Calculated properties

Q: What does transition-state theory on rev-vdW-DF2//r2SCAN+rVV10 give for the reaction O-[C3H9Si]* + Hf(OtBu)4 → O-Hf(OtBu)3* + [C3H9Si]OtBu (Hf(OtBu)4 = tetrakis(tert-butoxo)hafnium) at a full inhibitor layer of (dimethylamino)trimethylsilane (bound by SiMe3(NMe2) + H* → SiC3H9* + C2H7N; 2.5 per nm²) on a-HfO₂ with an OH site density of 6.7 sites/nm² (at a gas pressure of 10 Pa, in a 1.19 nm² simulation cell) (remark: not checked against measurements; crowded by its periodic images; one patch of a glass that a learned potential made; with estimated vibrations)?
A: The log10 of the net turnover frequency in s⁻¹ at 150 °C, neglecting competing reactions is -25.2, the log10 of the net turnover frequency in s⁻¹ at 250 °C, neglecting competing reactions is -21.9 and the log10 of the net turnover frequency in s⁻¹ at 350 °C, neglecting competing reactions is -19.7.

Task: estimate the transition-state theory on optB88-vdW//r2SCAN+rVV10 result for the reaction [C4H10O3P]* + Mo(CO)6 → [C4H10O3P]Mo(CO)5* + CO at a full inhibitor layer of butylphosphonic acid (bound by BuPO3H2 + OH* → PC4H10O3* + H2O; 3.4 per nm²) on a-SiO₂ with an OH site density of 4.1 sites/nm² (at a gas pressure of 10 Pa, in a 1.45 nm² simulation cell) (remark: not checked against measurements; an unconfirmed saddle; one patch of a glass that a learned potential made; the separated products may be too high; the slab has a lower form; with estimated vibrations).
Answer: log10 of the net turnover frequency in s⁻¹ at 150 °C, neglecting competing reactions -5.4, log10 of the net turnover frequency in s⁻¹ at 250 °C, neglecting competing reactions -4.3 and log10 of the net turnover frequency in s⁻¹ at 350 °C, neglecting competing reactions -3.5

Q: What does transition-state theory on ωB97M-V//r2SCAN+rVV10 give for the reaction O-[C3H9Si]* + Mo(NtBu)2(NMe2)2 → O-Mo(NtBu)2(NMe2)* + [C3H9Si]NMe2 (Mo(NtBu)2(NMe2)2 = bis(tert-butylimido)bis(dimethylamido)molybdenum) at a full inhibitor layer of (dimethylamino)trimethylsilane (bound by SiMe3(NMe2) + H* → SiC3H9* + C2H7N; 2.7 per nm²), less one molecule per cell, on a-Al₂O₃ with an OH site density of 7.2 sites/nm² (at a gas pressure of 10 Pa, in a 1.11 nm² simulation cell) (remark: not checked against measurements; crowded by its periodic images; one patch of a glass that a learned potential made; the slab has a lower form; with estimated vibrations)?
A: The log10 of the net turnover frequency in s⁻¹ at 150 °C, neglecting competing reactions is -9.8, the log10 of the net turnover frequency in s⁻¹ at 250 °C, neglecting competing reactions is -9.0 and the log10 of the net turnover frequency in s⁻¹ at 350 °C, neglecting competing reactions is -8.4.

Task: estimate the transition-state theory on optB88-vdW//r2SCAN+rVV10 result for the reaction Hf(OtBu)4 → Hf(OtBu)3* + OtBu* (Hf(OtBu)4 = tetrakis(tert-butoxo)hafnium) at a full inhibitor layer of acetic acid (bound by AcOH → C2H3O2* + ½ H2; 7.6 per nm²), less one molecule per cell, on bare Ru(0001) slab (at a gas pressure of 10 Pa, in a 1.57 nm² simulation cell) (remark: not checked against measurements; from a constrained structure, not a true saddle; the final products' energy is unknown; with estimated vibrations).
Answer: log10 of the net turnover frequency in s⁻¹ at 150 °C, neglecting competing reactions -38.7, log10 of the net turnover frequency in s⁻¹ at 250 °C, neglecting competing reactions -32.3 and log10 of the net turnover frequency in s⁻¹ at 350 °C, neglecting competing reactions -27.9

Task: estimate the transition-state theory on rev-vdW-DF2//r2SCAN+rVV10 result for the reaction [C2H5S]* + Hf(NMe2)4 → NMe2* + [C2H5S]Hf(NMe2)3 (Hf(NMe2)4 = tetrakis(dimethylamido)hafnium) at a full inhibitor layer of ethanethiol (bound by EtSH → C2H5S* + ½ H2; 6.1 per nm²) on bare W(110) slab (at a gas pressure of 10 Pa, in a 1.48 nm² simulation cell) (remark: not checked against measurements; from a constrained structure, not a true saddle; the final products' energy is unknown; with estimated vibrations).
Answer: log10 of the net turnover frequency in s⁻¹ at 150 °C, neglecting competing reactions -63.8, log10 of the net turnover frequency in s⁻¹ at 250 °C, neglecting competing reactions -52.9 and log10 of the net turnover frequency in s⁻¹ at 350 °C, neglecting competing reactions -45.5

Task: estimate the transition-state theory on rev-vdW-DF2//r2SCAN+rVV10 result for the reaction Mo(CO)5* + H2 → Mo(CO)5(H2) (which leaves the surface) on amorphous TiO₂ substrate (OH coverage 4.1 nm⁻²) on which Mo(CO)₆ has reacted to give surface-bound Mo(CO)₅ and free CO (at a gas pressure of 10 Pa, in a 1.46 nm² simulation cell) (remark: not checked against measurements; one patch of a glass that a learned potential made).
Answer: log10 of the net turnover frequency in s⁻¹ at 150 °C, neglecting competing reactions -4.5, log10 of the net turnover frequency in s⁻¹ at 250 °C, neglecting competing reactions -2.9, log10 of the net turnover frequency in s⁻¹ at 350 °C, neglecting competing reactions -1.8 and log10 of the net turnover frequency in s⁻¹ at 450 °C, neglecting competing reactions -0.9

Task: estimate the transition-state theory on rev-vdW-DF2//r2SCAN+rVV10 result for the reaction N-H* + Ru(C6H6)(chd) → N-Ru(C6H6)(chd·H)* (Ru(C6H6)(chd) = (benzene)(1,3-cyclohexadiene)ruthenium) at a full inhibitor layer of acetic acid (bound by AcOH + NH2* → C2H3O2* + NH3; 4.3 per nm²), less one molecule per cell, on amorphous Si₃N₄ film surface with NH₂ and NH site densities of 4.3 and 4.3 nm⁻², respectively (at a gas pressure of 10 Pa, in a 1.16 nm² simulation cell) (remark: not checked against measurements; a spectator ligand has slipped on or left its metal; its edge-sharing tetrahedra may be unusually reactive; one patch of a glass that a learned potential made; the product can fall back, so it assumes a further step that takes 1 s; the slab has a lower form; with estimated vibrations).
Answer: log10 of the net turnover frequency in s⁻¹ at 150 °C, neglecting competing reactions -22.5, log10 of the net turnover frequency in s⁻¹ at 250 °C, neglecting competing reactions -21.1 and log10 of the net turnover frequency in s⁻¹ at 350 °C, neglecting competing reactions -20.2

Q: What does transition-state theory on rev-vdW-DF2//r2SCAN+rVV10 give for the reaction [C6H6N]* + Zr(NMe2)4 → NMe2* + [C6H6N]Zr(NMe2)3* (Zr(NMe2)4 = tetrakis(dimethylamido)zirconium) at a full inhibitor layer of aniline (bound by aniline → C6H6N* + ½ H2; 4.5 per nm²), less one molecule per cell, on bare TiN(100) (1.78 nm² cell, gas at 10 Pa) (remark: not checked against measurements; a product has no bond to the surface, and might desorb; an unconfirmed saddle; other bonds change too; the product can fall back, so it assumes a further step that takes 1 s; with estimated vibrations)?
A: The log10 of the net turnover frequency in s⁻¹ at 150 °C, neglecting competing reactions is -22.8, the log10 of the net turnover frequency in s⁻¹ at 250 °C, neglecting competing reactions is -22.4 and the log10 of the net turnover frequency in s⁻¹ at 350 °C, neglecting competing reactions is -22.1.

Task: estimate the transition-state theory on optB88-vdW//r2SCAN+rVV10 result for the reaction Hf(NEtMe)4 → C12H31HfN4* + H* (by C-H scission; Hf(NEtMe)4 = tetrakis(ethylmethylamido)hafnium) at a full inhibitor layer of pyridine (bound by pyridine → C5H4N* + ½ H2; 4.7 per nm²) on bare Cu(111) slab (at a gas pressure of 10 Pa, in a 1.48 nm² simulation cell) (remark: not checked against measurements; a higher saddle may lie on the way; assumes that the H is carried off; the inhibitors move aside, over an unknown barrier; with estimated vibrations).
Answer: log10 of the net turnover frequency in s⁻¹ at 150 °C, neglecting competing reactions -26.3, log10 of the net turnover frequency in s⁻¹ at 250 °C, neglecting competing reactions -22.1 and log10 of the net turnover frequency in s⁻¹ at 350 °C, neglecting competing reactions -19.2